DFT results

Calculations on Hg3Zn2S5 in I-4m2 (+0.5% uniaxial strain along [001]) with MS0 yield a calculated bandgap energy of 0.6 eV.

Calculations on C₆H₁₄N₄O₄Te₂ in P-1 with LDA yield a calculated lowest direct bandgap of 1.583 eV.

Calculations on Co₄Ni₃ in Cm with PBEsol+DMFT yield a largest long-lived d-shell local moment in the paramagnetic state of 0.989 Bohr magnetons, a max. d-shell μ_inst of 1.661 Bohr magnetons and a quasiparticle mass renormalisation of 2.380.

Calculations on LiAgC₂ in P-6m2 (+3% biaxial strain in the (0001) plane) with PBEsol yield an average volume per atom of 17 Å³ per atom.

With WC, we obtain for CrIr₅ in Cmmm (spins 120° spiral) a largest atomic spin magnetic moment of 0.511 Bohr magnetons.

Calculations on Sr2AgO2I in R-3m with HSE06 (remark: doubtful: it includes the strain energy of another functional's geometry) yield a formation energy of -2.0 eV atom⁻¹.

With PBEsol+DMFT, we obtain for Mn₃B₄ in Immm (-1.6% biaxial strain in the (100) plane) a largest long-lived d-shell local moment in the paramagnetic state of 1.135 Bohr magnetons, a max. d-shell μ_inst of 2.155 Bohr magnetons and a quasiparticle mass renormalisation of 2.849.

With WC, we obtain for Ba3GeAlSn2 in Imm2 (-4.5% uniaxial strain along [100]) a mean density of states in a window of roughly ±0.2 eV centred on EF of 0.548 states/eV per atom.